DFT results

| Formula | Space group | Theory | Bulk modulus [GPa] |
|---|---|---|---|
| trigonal Li₂SnO₂ | No. 164 | CHGNet 0.3.0 (machine-learned potential) | 82 |